Simulation summary

formula & space group & system & functional & remark & result \\
\hline
COOH adsorbed on Ru(0001) precovered with 2.9 tmm per nm² & - & 1.02 nm² cell, tmm: trimethylenemethane & optB88-vdW//rev-vdW-DF2 & the same calculation in rev-vdW-DF2 missed its lab check on clean surfaces & formation energy taking H$_2$O(g), CH$_4$(g) and H$_2$(g) as reference states 1.37 eV; ΔE$_{ads}$ relative to the clean surface (positive = weaker adsorption) 0.41 eV \\
3C-CSi & F$\bar{4}$3m, #216 & Mg-for-C substitution, neutral, off-site Mg, vacancy–interstitial-like, defect concentration 1×10²⁰ cm⁻³ & HSE06 (partly with r2SCAN force constants) + T-matrix and Boltzmann transport & the same calculation in r2SCAN missed its lab check; may not be converged in the phonon mesh; from a small supercell, whose images affect the defect strongly & κ$_L$ reduction at room temperature 66 %; defect-induced thermal resistivity at room temperature 3.5 m K/kW \\
bare C54-TiSi2(001) & - & surface Ti atom (bonded to 8 Si, and to O and C of the adsorbate; 0.1 Å above the adsorbate-free surface's top heavy atom) beside reacted Co(CO)3(NO) (split into C3CoO3 (on Si and Ti), N (on Si and Ti) and O (on Si and Ti)), coverage 0.64 per nm² & r2SCAN ΔSCF on r2SCAN+rVV10 geometries & its lab check passed, but had no case like this; the thin slab distorts; the surface is metastable, as it has a lower form; its calibration, in a metal, may not carry over; other products may be lower & E$_B$(Ti 2p3/2) (E$_F$ = 0, calibrated to one experimental line) 454.05 eV \\
single free-standing layer of hexagonal BN & - & one impact of a neutral 50 eV Ar atom, incident at 75° from the normal, on a line that passes 1.75 Å from N at the top and 1.78 Å from B at the top, slab at 0 K, at the moment of the greatest force on the projectile & HSE06 on r2SCAN geometries & not checked against measurements; one trajectory, not a mean & potential energy with respect to the substrate at rest and the projectile at infinite separation 2.98 eV \\
bare α-Al2O3(0001) & - & reaction AlCl3* + NMe3(g) → AlCl3(NMe3)* at a top Al atom (originally bonded to 3 O), 1.37 nm² cell & rev-vdW-DF2//r2SCAN+rVV10 & not checked against measurements; a state may be metastable & reaction energy of ligand uptake 1.35 eV \\
polar Pca2_1 Hf$_{0.5}$Zr$_{0.5}$O$_2$(001) slab between the Ti faces of two TiN(111) electrodes shorted together & - & 8 cation planes thick, ordered alloy, rock-salt TiN strained to fit the film, abrupt single-domain model, polarization counted from cubic fluorite, with 1/2 O removed and 1/2 N added for each outermost cation at its top interface, polarized away from the top interface, at the interface that the polarization points away from & r2SCAN+rVV10 & not checked against measurements; the film became distorted at an interface & signed distance from the film's outermost cation plane to its outermost oxygen atom (outward positive) 1.69 angstrom \\
aminated monoclinic HfO2(001), with 3.8 bridging NH2 and 3.8 bridging OH per nm² & - & F atom (bonded to Hf of the surface; accepting an H bond from N; one of 2 alike) of reacted ClF3 (split into ClF (with no bond to the surface) and 2 × F (on Hf)), coverage 0.95 per nm² & r2SCAN ΔSCF on r2SCAN+rVV10 geometries & its lab check passed, but had no case like this; the surface is metastable, as it has a lower form; other products may be lower & F 1s core ionization energy (relative to the vacuum level of the surface with no adsorbate, calibrated using one experimental peak) 688.04 eV \\
amorphous Ga-Zn oxide (Ga:Zn = 1:1) & - & Zn atom (bonded to 4 O; 3.23 Å from the defect) at an O vacancy (charge 0; the missing O was bonded to 2 Ga and 1 Zn; nearest metals Ga at 1.4 Å, Zn at 1.8 Å, Ga at 2.0 Å, Zn at 3.1 Å and Zn at 3.2 Å) & LAK on r2SCAN geometries & such values missed their lab check; a learned potential made the glass & ⁶⁷Zn NQCC (C_Q) -20.3 MHz \\
Ir(100) with adsorbed CH$_2$CO & - & - & rev-vdW-DF2 & - & zero-point energy change on adsorption (ΔZPE) 0.1 eV; sum of net atomic Bader charges over the adsorbate -0.58 e; ΔΦ (after minus before adsorption) at one adsorbate per 1.19 nm² -0.31 eV; highest unscaled harmonic adsorbate frequency ω$_{max}$ 3120 cm^-1 \\
adsorbate-free rutile-type SnO$_2$(110) & - & ordered monolayer of the carboxylic acid C9H18O2 (R-COOH → RCOO* + H*, R = octyl, H* on a surface anion), 4.66 × 10¹⁴ molecules/cm², 2 per cell & BEEF-vdW on rev-vdW-DF2 geometries & not checked against measurements; sensitive to the slab's thickness; not every molecule is bonded to the surface; protons moved, so the layer isn't quite the equation's product & energy change per molecule on reaction of the gas with the uncoated surface (negative if energy is released) -1.96 eV \\
Rh & Fm$\bar{3}$m, #225 & Ru_Rh + O_i defect complex, supercell: 108 sites, separation: 1.91 Å, shared host neighbors: none, Rh neighbors of O: 3 & r²SCAN & - & minimum O-Rh distance 1.92 angstrom \\
wurtzite GaN & - & B-for-Ga substitution complexed with F at an interstitial site, charge -1, C3v symmetry, local vibrational mode: the highest of 7, shared by the defect's B and F & RPBE at r2SCAN's lattice & - & harmonic wavenumber 1125 cm^-1 \\
alpha-quartz O$_2$Si & - & Ge-for-Si substitution complexed with a S-for-O substitution, charge +1, spin 1/2, about C1 symmetry, nucleus: Ge with 3 O at 1.70 to 1.72 Å and 1 S at 2.25 Å, part of the defect, 2.25 Å from the atom with the most spin & r2SCAN on HSE06 geometries & - & C$_Q$(⁷³Ge) -38.9 MHz; net spin within the atom's Voronoi cell -0.006 electrons \\
amorphous-phase Ga$_2$O$_3$ & - & O atom (bonded to 3 Ga; 3.78 Å from the defect) at interstitial H (charge +1; as a hydroxyl; nearest metals Ga at 2.5 Å, Ga at 2.5 Å, Ga at 2.8 Å, Ga at 2.9 Å and Ga at 3.2 Å) & r²SCAN & not checked against measurements; a learned potential made the glass; includes a lasting rearrangement of the glass; without the cell's charged background, about 0.2 eV higher per unit of positive charge; with the core hole its sign may differ & O 1s binding energy shift without final-state effects, relative to the O average in the defect-free film 0.39 eV; initial-state O 1s core-level binding energy shift relative to the same atom in the defect-free structure 0.00 eV \\
acid attack by aqueous H$_3$O⁺ on the silicon nitride model cluster SiF$_3$-N(SiH$_3$)$_2$ with hydrolysis of its Si–N bond & - & 2 extra explicit H2O, [etchant] = 1 M, associative pathway & B3LYP-D4/C-PCM & this method missed its lab check; ωB97M-V's Si-N barriers are far below those from measured etch rates & rise in G at 25 °C evaluated between the same two points as the ωB97M-V barrier 76.2 kJ mol⁻¹ \\
amorphous In-Ga-Zn oxide (In:Ga:Zn = 1:3:6) & - & Ga atom (with a share of the trapped electrons; neighbours O at 1.86, 1.87 and 1.94 Å; nearest metal Ga at 2.47 Å; 3.95 Å from the defect) at interstitial H (charge -1; as a hydroxyl; nearest metals Zn at 2.4 Å, In at 2.6 Å, Ga at 2.6 Å, Ga at 2.6 Å and Zn at 2.7 Å) & LAK on r2SCAN geometries & such values missed their lab check; a learned potential made the glass; metals trap two of the electrons, and in HSE06 such forms are almost never as stable as charge +1 & quadrupole interaction constant C_Q of the ⁷¹Ga nucleus -17.7 MHz; quadrupole asymmetry parameter η 0.49 \\
an antiparallel bilayer of GaSe-type AlSe on PtSe2 midway between AbC AccA and AbC BaaB stacking & - & sites lettered from the bottom, anions in capitals, strained to a common lattice & r2SCAN+rVV10 & not checked against measurements & energy relative to AbC AccA stacking 14.28 meV per unit cell; van der Waals gap (distance between facing atomic planes) 3.341 angstrom; potential step (top vacuum minus bottom vacuum) 176.4 mV \\
Al2O3 on As-terminated In0.5Ga0.5As(001) & - & added O atom (bonded to 1 Ga at 1.82 Å and 1 In at 2.03 Å with an angle of 132°; 1.6 Å into the In0.5Ga0.5As from the interface) at an As dangling bond (backed by one As, one Ga and one In) with O in place of the As (charge -2; 1.6 Å into the In0.5Ga0.5As from the interface) in a stack & HSE06 ΔSCF & atoms' shifts narrowly missed their lab check; one small model of the interface; the alloy is an ordered stand-in; includes a wider rearrangement of the stack; includes this model's interface dipole & O 1s CLS vs. mean BE inside defect-free a-Al$_2$O$_3$ -4.05 eV \\
amorphous oxide of Ga and Zn in the atomic ratio 1:2 & - & Ga atom (bonded to 4 O; 3.91 Å from the defect) at interstitial H (charge -1; as a hydroxyl; nearest metals Ga at 2.4 Å, Ga at 2.5 Å, Zn at 2.8 Å, Ga at 2.8 Å and Zn at 3.3 Å) & r²SCAN & not checked against measurements; a learned potential made the glass; it may ionize in a larger cell; metals trap two of the electrons, and in HSE06 such forms are almost never as stable as charge +1; includes a lasting rearrangement of the glass; without the cell's charged background, about 0.2 eV higher per unit of positive charge; with the core hole its sign may differ & Ga 1s binding energy shift without final-state effects, relative to the Ga average in the defect-free film -0.30 eV; initial-state Ga 1s core-level binding energy shift relative to the same atom in the defect-free structure -0.88 eV \\
restructured bare (0001) surface of β-Si$_3$N$_4$ following adsorption of 5.3 hydrogen atoms per square nanometer & - & surface unit cell of 1.50 nm² & r2SCAN+rVV10 & a rebuilt layer, which a real surface needn't reach & vacuum-level shift ΔE$_{vac}$ from the unmodified surface, with the slab-interior potential as reference -1.00 eV \\
silicon-rich amorphous SiN:H containing 13 at.% hydrogen (modeled as Si$_{52}$N$_{56}$H$_{16}$) & - & reaction Si-H + NH3 → Si-NH2 + H2 of one molecule with one Si-H bond, typical Si–H bond of 1.49 Å, attacked Si: 1 H, 2 N, 1 Si, leaving H: 1 Si & PBE0-D3(BJ) on r2SCAN+rVV10 geometries & barely checked against measurements; the glass is a bond-switching model; probably about 0.2 eV too low, to judge by coupled cluster on molecules; a higher saddle may lie on the way & E(TS) − E(free molecule) − E(empty glass) 1.26 eV; E$_{act}$ with respect to the molecule's most favorable state next to the bond 0.45 eV \\
bare AlN(10$\bar{1}$0) surface & - & Cl atom (in Cl2HSi; bonded to Si) of reacted SiHCl3 (split into Cl2HSi (on Al and N) and Cl (on Al)), areal coverage of 1.08 per square nanometer & r2SCAN ΔSCF on r2SCAN+rVV10 geometries & its lab check passed, but had no case like this; other products may be lower & Cl 2p3/2 core ionization energy (relative to the vacuum level of the surface with no adsorbate, calibrated using one experimental peak) 204.82 eV \\
vacant C site near the interface of SiO$_2$ on 4H-SiC(1$\bar{1}$00) & - & 0.2 Å from interface 2 inside the 4H-SiC, coordinated by 1 O and 3 Si & r²SCAN & one site in one model; shallow levels aren't counted; the defect moves or rebonds away from this site; includes a wider rearrangement of the stack & charge state stable throughout the bandgap of 4H-SiC 0.00 e \\
Mg/Ti co-substituted AlN in the layered hexagonal phase, kept flat, with cation-site fractions of 8.33% and 8.33%, respectively & - & -2% biaxial strain relative to the wurtzite phase's (0001) plane, one Al$_{40}$Mg$_4$Ti$_4$N$_{48}$ SQS cell & r2SCAN+rVV10 & - & average AIM (Bader) charge of Al 2.52 e; average AIM (Bader) charge of Mg 1.69 e; average AIM (Bader) charge of Ti 2.04 e; average AIM (Bader) charge of N -2.42 e \\
amorphous In-Ga-Zn oxide (In:Ga:Zn = 1:4:1) & - & In atom (bonded to 5 O; to 6 O without the defect; 2.68 Å from the defect) at interstitial H (charge -1; as H on metal; nearest metals In at 1.7 Å, Ga at 2.6 Å, In at 2.7 Å, Ga at 2.8 Å and Zn at 2.8 Å) & LAK on r2SCAN geometries & such values missed their lab check, which had only other elements; a learned potential made the glass; usually not the lowest form at this charge & ¹¹⁵In quadrupolar coupling constant C_Q -113 MHz \\
amorphous InGaZnO4 with 6.9 OH per nm² & - & N atom (in C4H12N2Zr; bonded to 2 C and Zr) of the adsorbed product of the step O-H* + O-Zr(NMe2)3* → (O)2Zr(NMe2)2* + HNMe2 (earlier: Zr(NMe2)4 binds at O-H and loses NMe2 as HNMe2), coverage 0.86 per nm² & PBEsol ΔSCF on r2SCAN+rVV10 geometries & its lab check passed, but had no case like this; one small patch, and a learned potential made the glass; the surface is metastable, as it has a lower form; the product may have lower forms & N 1s core ionization energy (relative to the vacuum level of the surface with no adsorbate, calibrated using one experimental peak) 402.37 eV \\
tausonite (O$_3$SrTi) & - & Y-for-Ti substitution, using elemental reference phases for the atomic chemical potentials & HSE & a hybrid suits this metal reservoir poorly; not checked against measurements & E$_f$(q = +1, E$_F$ = E$_{VBM}$) 2.32 eV \\
gas-phase reaction Hf(MeCp)2(CH3)2 + cyclo[OSiH2OSiH2] → Hf(OSiH2OSiH2(cyclo[C(CH3)CHCHCHCH]))(MeCp)(CH3)2 & - & second reactant: a molecular model of a siloxane ring of two Si; surface modeled: silica & transition-state theory with Eckart tunneling on ωB97M-V//ωB97X-D3(BJ) & not checked against measurements; part of the path wasn't followed, so the barrier may be higher & log₁₀ reaction probability per collision (100 °C, high-pressure limit) -17.4; log₁₀ reaction probability per collision (200 °C, high-pressure limit) -15.0; log₁₀ reaction probability per collision (300 °C, high-pressure limit) -13.4; log₁₀ reaction probability per collision (400 °C, high-pressure limit) -12.2 \\
elementary step MoOCl$_4$* → MoOCl$_3$* + Cl* on tetragonal MoSi$_2$(112) (Si termination) with N(CH$_3$)$_2$ pre-adsorbed at 3.2 per nm² & - & 1.24 nm² surface supercell & optB88-vdW//rev-vdW-DF2 & the same calculation in rev-vdW-DF2 missed its lab check on clean surfaces' barriers; the barrier may be too high, as the path starts above the reactants' lowest state; the surface itself rearranges & forward activation barrier from the adsorbed reactant 0.36 eV; apparent activation energy relative to the gas-phase reactant -2.42 eV; ΔΔE_TS (covered − clean, each vs. gas phase) 0.36 eV \\
Ge(110), with one H on each top Ge atom & - & etch step (*Ge)(*GeH)2GeF + HCl(g) → (*GeH)2GeClF + *GeH (HCl breaking the Ge-Ge back bond), 1.36 nm² cell & RPBE//r2SCAN+rVV10 & r2SCAN+rVV10 missed its lab check on barriers & E$_a$ (from the adsorbed state) 1.95 eV; E(TS) − E(separated reactants) 1.89 eV; activation energy of the reverse reaction 1.76 eV \\
Sb_Ta substitutional defect in amorphous Ta$_{50}$N$_{32}$O$_{18}$ & - & averaged over sites & PBEsol on r2SCAN geometries & not checked against measurements; a learned potential made the glass; some hops differ from the host atom's; sites were chosen for an easy hop of the host's atom & binding energy with an adjacent tantalum vacancy, positive when binding is favorable 0.14 eV \\
hafnium zirconium oxide (HfZrO$_4$) & Pc, #7 & Sc-for-Hf substitution, polar orthorhombic phase, Hf and Zr in alternate (001) planes, charge +1, spin 1, about C1 symmetry, nucleus: O with 2 Zr at 2.06 to 2.14 Å and 1 Hf at 2.15 Å, 2.68 Å from the atom with the most spin & DD-PBE0 on HSE06 geometries & a lower, rearranged state exists & isotropic hyperfine parameter a for ¹⁷O -2.51 MHz; axial component of the ¹⁷O hyperfine tensor, (A∥ − A$_{iso}$)/2 -3.98 MHz; ¹⁷O C$_Q$ 0.86 MHz; net spin within the atom's Voronoi cell 0.044 electrons \\